gaseous Mo(CO)(NO), name: carbonyl(nitrosyl)molybdenum by ωB97M-V//ωB97X-D3(BJ) (remark: spin-contaminated) => Mo 5s character of the added electron's orbital in the geometry-optimised anion 65 %, Mo 4d character of the added electron's orbital in the geometry-optimised anion 8 %, excess-electron MO fraction outside the free atoms' occupied AO shells (optimized anion) 20 %, root-mean-square radius of the excess electron's orbital at the optimized anion geometry 2.3 Å